BEEF-vdW run on Cs-Cd-Zn-Pb compound Cs4CdZnPb2 (C2/m, no. 12) finished: calculated width of the largest electronic gap close to EF = 0.361 eV, calculated HOMO-LUMO energy gap ΔEHL = 0.361 eV
DFT-r2SCAN run on Ti-Nb-Zn compound TiNbZn2 (P4/mmm, no. 123), neutral titanium vacancy defect, periodic cell with 32 atoms finished: mean outward relaxation of the nearest neighbours around the defect = -0.038 Å, maximum host-atom displacement = 0.044 Å
TASK run on barium bismuth oxide (BaBi2O4) (C2/m, no. 12), atomically thin sheet, 2L finished: ionization potential (IP) = 4.6 eV
rev-vdW-DF2 run on NaAlP2Se6, atomically thin sheet finished: CBM depth below vacuum = 4.1 eV